Calculated properties

harmonic transition-state theory on rev-vdW-DF2 predicts that the elementary step Al(iPr-MeAMD)(C₂H₅)* → Al(C₂H₅)* + iPr-MeAMD* over NiAl(110) with mixed Al/Ni termination (iPr-amd: N,N'-diisopropylacetamidinate) (remark: this method missed its lab check on barriers) has a 200 °C forward rate constant, log10(k/s⁻¹) of 1.4, a 300 °C forward rate constant, log10(k/s⁻¹) of 3.4, a 400 °C forward rate constant, log10(k/s⁻¹) of 4.8 and a log₁₀(k_−1/s⁻¹), reverse step, per site with θ = 1 for each reacting adsorbate, T = 300 °C of 6.0.

harmonic transition-state theory on r2SCAN+rVV10//rev-vdW-DF2 gives the CH₃CH(C)NCHCNCCH₂ + O → CH₃CH(C)NCHCNCCH + OH reaction with all species adsorbed on Ni(111) (remark: the same calculation in rev-vdW-DF2 missed its lab check on barriers; its magnetic state may differ from rev-vdW-DF2's) a log10 of the forward rate coefficient in s⁻¹ per surface site at 200 °C, for unit coverages of the reactants of 5.8, a log10 of the forward rate coefficient in s⁻¹ per surface site at 300 °C, for unit coverages of the reactants of 7.1, a log10 of the forward rate coefficient in s⁻¹ per surface site at 400 °C, for unit coverages of the reactants of 8.1 and a log₁₀(k_−1/s⁻¹), reverse step, per site with θ = 1 for each reacting adsorbate, T = 300 °C of 6.1.

harmonic transition-state theory on RPBE//rev-vdW-DF2 predicts that the reaction Mo(CH2CHCH2)Cp(CO)2* → Mo(CH2CHCH2)(CO)2* + (Cp)* on Mo(110) precovered with 1.7 (Cp) per nm² (supercell area of 1.75 nm²) (remark: an adsorbed state may be short-lived; a lower path may have been missed; only an estimate, as no saddle converged; may be too fast, as any rise to the separated fragments isn't counted; DFT didn't follow the whole path) has a 200 °C forward rate constant, log10(k/s⁻¹) of -5.3, a 300 °C forward rate constant, log10(k/s⁻¹) of -1.8 and a 400 °C forward rate constant, log10(k/s⁻¹) of 0.7.

harmonic transition-state theory on optB88-vdW//rev-vdW-DF2 predicts that surface decomposition of Ti(CH₃)Cl* to Ti(CH₃)* + Cl* on the Al termination of Al₃Ti(110) (remark: the same calculation in rev-vdW-DF2 missed its lab check on barriers; the program warned about an electronic state) has a 200 °C forward rate constant, log10(k/s⁻¹) of 1.0, a 300 °C forward rate constant, log10(k/s⁻¹) of 3.0, a 400 °C forward rate constant, log10(k/s⁻¹) of 4.5 and a log₁₀(k_−1/s⁻¹), reverse step, per site with θ = 1 for each reacting adsorbate, T = 300 °C of 10.5.

harmonic transition-state theory on rev-vdW-DF2 predicts that the elementary step *IrCl(CO)₃ + *BH₂ → *Ir(CO)₃ + *BH₂Cl on the Ir(111) surface (remark: this method missed its lab check on barriers; only an estimate, as no saddle converged; further bonds break past the saddle) has a log10 of the forward rate coefficient in s⁻¹ per surface site at 200 °C, for unit coverages of the reactants of 7.1, a log10 of the forward rate coefficient in s⁻¹ per surface site at 300 °C, for unit coverages of the reactants of 8.1, a log10 of the forward rate coefficient in s⁻¹ per surface site at 400 °C, for unit coverages of the reactants of 8.7 and a log₁₀(k_−1/s⁻¹), reverse step, per site with θ = 1 for each reacting adsorbate, T = 300 °C of 8.0.

harmonic transition-state theory on rev-vdW-DF2 predicts that the surface reaction AlHCl₂_ads → AlHCl_ads + Cl_ads on Al₃Sc(111), Al/Sc termination (remark: this method missed its lab check on barriers) has a 200 °C forward rate constant, log10(k/s⁻¹) of 11.9, a 300 °C forward rate constant, log10(k/s⁻¹) of 11.9, a 400 °C forward rate constant, log10(k/s⁻¹) of 12.0, a log₁₀(k_−1/s⁻¹), reverse step, per site with θ = 1 for each reacting adsorbate, T = 300 °C of 9.1 and a reactive sticking coefficient at 300 °C (log10) of 0.0.

harmonic transition-state theory on RPBE//rev-vdW-DF2 gives Al(Me-amd)I2* → AlI₂* + Me-amd* on Al/Co-terminated CoAl(110) (Me-amd: N,N'-dimethylacetamidinate) (remark: an adsorbate has partly split; close to its periodic image, so may depend on the cell's size; only an estimate, as no saddle converged; further bonds break past the saddle) a 200 °C forward rate constant, log10(k/s⁻¹) of -23.4, a 300 °C forward rate constant, log10(k/s⁻¹) of -17.5 and a 400 °C forward rate constant, log10(k/s⁻¹) of -13.3.

harmonic transition-state theory on rev-vdW-DF2 gives the reaction SiClF* → SiF* + Cl* on Ru/Si-terminated CsCl-type RuSi(110) (remark: this method missed its lab check on barriers) a 200 °C forward rate constant, log10(k/s⁻¹) of 6.2, a 300 °C forward rate constant, log10(k/s⁻¹) of 7.3, a 400 °C forward rate constant, log10(k/s⁻¹) of 8.1 and a log₁₀(k_−1/s⁻¹), reverse step, per site with θ = 1 for each reacting adsorbate, T = 300 °C of 11.1.

harmonic transition-state theory on optB88-vdW//rev-vdW-DF2 predicts that the reaction cyclo[CH(SiH)CHCHCHCH]* → cyclo[CH(Si)CHCHCHCH]* + H* on Si-terminated ZrSi2(021) (axes c < a < b) (remark: the same calculation in rev-vdW-DF2 missed its lab check on barriers; the barrier may be too low, as DFT didn't follow the whole path) has a 200 °C forward rate constant, log10(k/s⁻¹) of 11.1, a 300 °C forward rate constant, log10(k/s⁻¹) of 11.8, a 400 °C forward rate constant, log10(k/s⁻¹) of 12.3 and a log₁₀(k_−1/s⁻¹), reverse step, per site with θ = 1 for each reacting adsorbate, T = 300 °C of 5.9.

harmonic transition-state theory on rev-vdW-DF2 predicts that the reaction MoCl* → Mo* + Cl* on Si-terminated hexagonal MoSi2(10-11) (remark: this method missed its lab check on barriers) has a 200 °C forward rate constant, log10(k/s⁻¹) of -1.5, a 300 °C forward rate constant, log10(k/s⁻¹) of 0.9, a 400 °C forward rate constant, log10(k/s⁻¹) of 2.7 and a log₁₀(k_−1/s⁻¹), reverse step, per site with θ = 1 for each reacting adsorbate, T = 300 °C of 7.8.

harmonic transition-state theory on optB88-vdW//rev-vdW-DF2 predicts that the reaction NH2* + NH* → NH3* + N* on Mo/N-terminated β-Mo2N(001) (remark: the same calculation in rev-vdW-DF2 missed its lab check on barriers) has a log10 of the forward rate coefficient in s⁻¹ per surface site at 200 °C, for unit coverages of the reactants of 2.9, a log10 of the forward rate coefficient in s⁻¹ per surface site at 300 °C, for unit coverages of the reactants of 4.7 and a log10 of the forward rate coefficient in s⁻¹ per surface site at 400 °C, for unit coverages of the reactants of 6.0.

harmonic transition-state theory on optB88-vdW//rev-vdW-DF2 gives surface decomposition of SiBr₂I₂* to SiBrI₂* + Br* on the Si termination of NbSi₂(10-12) (remark: the same calculation in rev-vdW-DF2 missed its lab check on barriers; further bonds break past the saddle) a 200 °C forward rate constant, log10(k/s⁻¹) of 12.0, a 300 °C forward rate constant, log10(k/s⁻¹) of 12.1, a 400 °C forward rate constant, log10(k/s⁻¹) of 12.2, a log₁₀(k_−1/s⁻¹), reverse step, per site with θ = 1 for each reacting adsorbate, T = 300 °C of -1.0 and a reactive sticking coefficient at 300 °C (log10) of 0.0.

harmonic transition-state theory on RPBE//rev-vdW-DF2 predicts that the loss of one H atom from adsorbed C₂H₄ to the Ru(0001) surface, leaving CH₂CH* and H*, at a CH precoverage of 9.8 per nm² (supercell area of 1.02 nm²) has a 200 °C forward rate constant, log10(k/s⁻¹) of 7.9, a 300 °C forward rate constant, log10(k/s⁻¹) of 8.8, a 400 °C forward rate constant, log10(k/s⁻¹) of 9.5 and a log₁₀(k_−1/s⁻¹), reverse step, per site with θ = 1 for each reacting adsorbate, T = 300 °C of 5.3.

harmonic transition-state theory on rev-vdW-DF2 predicts that the decomposition CO₂* → CO* + O* over Si-terminated PtSi(011), indexed with b < a < c (remark: this method missed its lab check on barriers) has a 200 °C forward rate constant, log10(k/s⁻¹) of 10.2, a 300 °C forward rate constant, log10(k/s⁻¹) of 10.8, a 400 °C forward rate constant, log10(k/s⁻¹) of 11.3 and a reactive sticking coefficient at 300 °C (log10) of -1.1.

harmonic transition-state theory on RPBE//rev-vdW-DF2 gives surface decomposition of SiICH₃* to SiCH₃* + I* on the Si termination of Mo₃Si(110) a 200 °C forward rate constant, log10(k/s⁻¹) of 12.0, a 300 °C forward rate constant, log10(k/s⁻¹) of 12.1, a 400 °C forward rate constant, log10(k/s⁻¹) of 12.2 and a log₁₀(k_−1/s⁻¹), reverse step, per site with θ = 1 for each reacting adsorbate, T = 300 °C of 9.8.

harmonic transition-state theory on optB88-vdW//rev-vdW-DF2 predicts that the reaction SiH2CH3* → SiHCH3* + H* on Cu(111) (remark: the same calculation in rev-vdW-DF2 missed its lab check on barriers) has a 200 °C forward rate constant, log10(k/s⁻¹) of 9.7, a 300 °C forward rate constant, log10(k/s⁻¹) of 10.3, a 400 °C forward rate constant, log10(k/s⁻¹) of 10.7 and a log₁₀(k_−1/s⁻¹), reverse step, per site with θ = 1 for each reacting adsorbate, T = 300 °C of 11.0.

harmonic transition-state theory on RPBE//rev-vdW-DF2 predicts that the surface reaction Al(N(CH₃)₂)F₂(ads) → Al(N(CH₃)₂)F(ads) + F(ads) on RhAl(110) with Al/Rh termination has a 200 °C forward rate constant, log10(k/s⁻¹) of 5.9, a 300 °C forward rate constant, log10(k/s⁻¹) of 7.2, a 400 °C forward rate constant, log10(k/s⁻¹) of 8.1, a log₁₀(k_−1/s⁻¹), reverse step, per site with θ = 1 for each reacting adsorbate, T = 300 °C of 10.2 and a reactive sticking coefficient at 300 °C (log10) of -0.8.

harmonic transition-state theory on RPBE//rev-vdW-DF2 predicts that the reaction Al(CH₃)₂Cl* + TaCl₅* → Al(CH₃)₂Cl₂* + TaCl₄* on the Al-terminated Al₃Ta(110) surface (remark: further bonds break past the saddle) has a log10 of the forward rate coefficient in s⁻¹ per surface site at 200 °C, for unit coverages of the reactants of 4.2, a log10 of the forward rate coefficient in s⁻¹ per surface site at 300 °C, for unit coverages of the reactants of 5.7 and a log10 of the forward rate coefficient in s⁻¹ per surface site at 400 °C, for unit coverages of the reactants of 6.8.

harmonic transition-state theory on r2SCAN+rVV10//rev-vdW-DF2 predicts that cyclo[C(CH₂CH₃)(O)CHCHCHCH](ads) + O(ads) → cyclo[C(CH₂CH₃)(O)CHCCHCH](ads) + OH(ads) on Rh(211) (remark: the same calculation in rev-vdW-DF2 missed its lab check on barriers; a lower minimum lies just before the saddle; the slab's lower magnetic state isn't used) has a log10 of the forward rate coefficient in s⁻¹ per surface site at 200 °C, for unit coverages of the reactants of 5.0, a log10 of the forward rate coefficient in s⁻¹ per surface site at 300 °C, for unit coverages of the reactants of 6.4 and a log10 of the forward rate coefficient in s⁻¹ per surface site at 400 °C, for unit coverages of the reactants of 7.3.

harmonic transition-state theory on rev-vdW-DF2 gives H₂* → 2 H* on Hf/N-terminated HfN(100) (remark: this method missed its lab check on barriers; the program warned about an electronic state) a 200 °C forward rate constant, log10(k/s⁻¹) of 6.6, a 300 °C forward rate constant, log10(k/s⁻¹) of 7.4, a 400 °C forward rate constant, log10(k/s⁻¹) of 8.0, a log₁₀(k_−1/s⁻¹), reverse step, per site with θ = 1 for each reacting adsorbate, T = 300 °C of 3.0 and a reactive sticking coefficient at 300 °C (log10) of -5.1.

harmonic transition-state theory on optB88-vdW//rev-vdW-DF2 gives the reaction Al(CH₃)₃F* + IrF₅* → Al(CH₃)₂F* + Ir(CH₃)F₅* on the Al/Ir-terminated IrAl(110) surface (remark: the same calculation in rev-vdW-DF2 missed its lab check on barriers; probably too high; only an estimate, as no saddle converged) a log10 of the forward rate coefficient in s⁻¹ per surface site at 200 °C, for unit coverages of the reactants of -3.5, a log10 of the forward rate coefficient in s⁻¹ per surface site at 300 °C, for unit coverages of the reactants of -0.4, a log10 of the forward rate coefficient in s⁻¹ per surface site at 400 °C, for unit coverages of the reactants of 1.8 and a log₁₀(k_−1/s⁻¹), reverse step, per site with θ = 1 for each reacting adsorbate, T = 300 °C of 4.7.

harmonic transition-state theory on rev-vdW-DF2 gives the reaction SiFI* → SiI* + F* on Si-terminated MnP-type RhSi(011) (axes b < a < c) (remark: this method missed its lab check on barriers) a 200 °C forward rate constant, log10(k/s⁻¹) of 7.0, a 300 °C forward rate constant, log10(k/s⁻¹) of 8.0, a 400 °C forward rate constant, log10(k/s⁻¹) of 8.6 and a log₁₀(k_−1/s⁻¹), reverse step, per site with θ = 1 for each reacting adsorbate, T = 300 °C of 8.5.

harmonic transition-state theory on r2SCAN+rVV10//rev-vdW-DF2 predicts that the decomposition CH₂CH* → CH₂C* + H* over Si-terminated IrSi(011), indexed with b < a < c (remark: the same calculation in rev-vdW-DF2 missed its lab check on barriers) has a 200 °C forward rate constant, log10(k/s⁻¹) of -1.0, a 300 °C forward rate constant, log10(k/s⁻¹) of 1.6, a 400 °C forward rate constant, log10(k/s⁻¹) of 3.4 and a log₁₀(k_−1/s⁻¹), reverse step, per site with θ = 1 for each reacting adsorbate, T = 300 °C of 5.0.

harmonic transition-state theory on rev-vdW-DF2 predicts that the reaction CH3NCHC(CH2)OH* → CH3NCHC(CH2)O* + H* on Ni-terminated δ-Ni2Si(100) (axes b < a < c) (remark: this method missed its lab check on barriers) has a 200 °C forward rate constant, log10(k/s⁻¹) of 5.4, a 300 °C forward rate constant, log10(k/s⁻¹) of 6.6, a 400 °C forward rate constant, log10(k/s⁻¹) of 7.5, a log₁₀(k_−1/s⁻¹), reverse step, per site with θ = 1 for each reacting adsorbate, T = 300 °C of 3.6 and a reactive sticking coefficient at 300 °C (log10) of 0.0.